DFT results

When La3Ir2Si4 (space group #12) is calculated with r2SCAN, the mean interband ε2 from 800 to 2500 nm is 28.
When Rb7Fe2O8 (space group #14) is calculated with r2SCAN+U, the energy above hull is 0.0 meV/atom and the density is 4.02 g/cm³.